Simulation summary

| Formula | Symmetry | System | Theory | Remark | Result |
|---|---|---|---|---|---|
| Hf₂V₃Fe | R3̄m, No. 166 | neutral Hf-site vacancy, supercell of 24 atoms | DFT-PBEsol | - | DOS within ~0.4 eV of E_F 1.239 states/eV per atom |
| MgYSn₂ | I4̄2m, No. 121 | neutral Mg-site vacancy, supercell of 32 atoms | DFT-r2SCAN | - | DOS within ~0.4 eV of E_F 0.330 states/eV per atom |
| LiBa₂RuO₆ | Fm3̄m, No. 225 | Ca on the Ba site, substitution level 1/8 | MS0 | - | DOS within ~0.4 eV of E_F 0.354 states/eV per atom; spin polarization near the Fermi level 65.89 %; net spin magnetic moment per cell 3.919 μB; maximum site-projected spin moment 0.668 μB |
| YPtSi₂ | P2₁/m, No. 11 | neutral Si-site vacancy (4-fold site), supercell of 32 atoms | r2SCAN+SOC | - | DOS within ~0.4 eV of E_F 0.359 states/eV per atom |
| Sr₂Rh₄Sn₃Sb | P4̄m2, No. 115 | - | rev-vdW-DF2 | - | DOS within ~0.4 eV of E_F 0.578 states/eV per atom |
| Ag₆InAu | P4/mmm, No. 123 | - | optB88-vdW | - | DOS within ~0.4 eV of E_F 0.281 states/eV per atom |
| B2 TiCo | Pm-3m | Sc substituting for Ti, 1 in 16 | DFT-PBEsol | - | DOS within ~0.4 eV of E_F 1.091 states/eV per atom; spin polarization near the Fermi level 11.56 %; net spin magnetic moment per cell 11.05 μB; maximum site-projected spin moment 0.775 μB |
| niobium monosulfide | P3m1, No. 156 | Bi on the Nb site, substitution level 1/18 | rev-vdW-DF2 | - | DOS within ~0.4 eV of E_F 0.629 states/eV per atom |
| Co₅Al | P6̄2m, No. 189 | - | DFT (LDA) | - | DOS within ~0.4 eV of E_F 1.273 states/eV per atom; spin polarization near the Fermi level -51.73 %; maximum site-projected spin moment 1.353 μB |
| In2Se | P63/mmc | - | optB88-vdW | - | DOS within ~0.4 eV of E_F 0.278 states/eV per atom |
| HfSTe | P3̄m1, No. 164 | Sb on the Te site, substitution level 1/8 | HSE06+D3(BJ) | - | DOS within ~0.4 eV of E_F 0.216 states/eV per atom |
| Ti₄InSiC₂ | P6̄m2, No. 187 | - | DFT-PBEsol | - | DOS within ~0.4 eV of E_F 0.388 states/eV per atom |
| Ni₂Au₃CuSn₆ | P3̄m1, No. 164 | - | DFT-PBEsol | - | DOS within ~0.4 eV of E_F 0.395 states/eV per atom |
| Ca₂Pt₃InAl₄ | P4̄m2, No. 115 | - | TASK | - | DOS within ~0.4 eV of E_F 0.399 states/eV per atom |
| W2Si | I4/mcm | Ga substituting for Si, 1 in 8 | DFT-PBEsol | - | DOS within ~0.4 eV of E_F 0.600 states/eV per atom |
| TaWSi | Pnma, No. 62 | - | DFT (LDA) | - | DOS within ~0.4 eV of E_F 0.601 states/eV per atom |
| YScAgIn | F4̄3m, No. 216 | neutral Sc-site vacancy, supercell of 32 atoms | DFT-PBEsol | - | DOS within ~0.4 eV of E_F 0.848 states/eV per atom |
| MgLa2Zn4Si3 | P-4m2 | Ni substituting for Zn (site 3 of 3), 6.25% Ni | DFT-HSE06 | - | DOS within ~0.4 eV of E_F 0.208 states/eV per atom |
| YAu3 | Pmmn | - | vdW-DF2 | - | DOS within ~0.4 eV of E_F 0.346 states/eV per atom |
| La₂RhNiB₂N₂ | P4̄m2, No. 115 | Al on the B site, 25% Al doping | HISS | - | DOS within ~0.4 eV of E_F 0.244 states/eV per atom |
| FrPbSb | C2/m, No. 12 | - | BEEF-vdW | - | DOS within ~0.4 eV of E_F 0.222 states/eV per atom |
| Zr₂Ru₃NiGe₃ | Amm2, No. 38 | - | DFT (LDA) | - | DOS within ~0.4 eV of E_F 0.664 states/eV per atom |
| MoPb₃O₈ | Immm, No. 71 | - | SCAN+rVV10 | - | DOS within ~0.4 eV of E_F 0.216 states/eV per atom |
| MoW₂Pt₆Cu₃ | Cmmm, No. 65 | - | DFT-r2SCAN | - | DOS within ~0.4 eV of E_F 0.505 states/eV per atom; energy of mixing ΔE_mix (reference states: WPt₂Cu and MoPt₂Cu, both in space group P4/mmm) -1.354 meV per atom |
| Ti₂VC | P6₃/mmc, No. 194 | - | DFT (LDA) | doubtful: the cell's symmetry or starting geometry may have kept it from a lower structure | DOS within ~0.4 eV of E_F 1.052 states/eV per atom |
| Cr₄AgZnTe₄Se₄ | Imm2, No. 44 | - | DFT-HSE06 | - | DOS within ~0.4 eV of E_F 0.202 states/eV per atom; spin polarization near the Fermi level 25.79 %; maximum site-projected spin moment 3.248 μB |
| Sr4Pd5Zn3 | P-6m2 | - | DFT-HSE06 | - | DOS within ~0.4 eV of E_F 0.313 states/eV per atom |
| 2H-tantalum diselenide | - | - | DFT (LDA) | - | DOS within ~0.4 eV of E_F 0.683 states/eV per atom |
| Sc₃RuCoGa₄ | P3, No. 143 | - | DFT-r2SCAN | - | DOS within ~0.4 eV of E_F 0.519 states/eV per atom |
| Mg₂PtGaO₆ | R3, No. 146 | neutral Pt-site vacancy, supercell of 40 atoms | vdW-DF3-opt2 | - | DOS within ~0.4 eV of E_F 0.463 states/eV per atom |
| CaZnSn | F4̄3m, No. 216 | neutral Zn-site vacancy, supercell of 24 atoms | DFT-HSE06 | - | DOS within ~0.4 eV of E_F 0.218 states/eV per atom |
| ruthenium monosulfide | - | neutral Ru-site vacancy in a sheet, supercell of 36 atoms | DFT-r2SCAN | - | DOS within ~0.4 eV of E_F 0.310 states/eV per atom |